First-principles data

Calculations on Be4B (P4/nmm) with HSE yield a density of electronic states g(E) within roughly 0.4 eV on either side of the Fermi level of 0.076 states/eV per atom. With PET-OMat-S (machine-learned potential), we obtain for Sn substituting for In (SnIn) in InGa3 (P4mm, no. 99) (substitution level 1/8) (remark: doubtful: it relaxed to a cell whose proportions differ from the given one's by over 8%) a substitutional energy of 0.04 eV. With PET-OMAD-S (machine-learned potential), we obtain for NbV5W4(110) (P4/mmm, no. 123) (4.3 Å thick film) a γ_surf of 2.85 J/m^2. With vdW-DF3-opt2, we obtain for a (001) film of CaNiIn2 (about 8 Å thick, with Sn for the outermost In) a density of electronic states g(E) within roughly 0.2 eV on either side of the Fermi level of 0.711 states/eV per atom.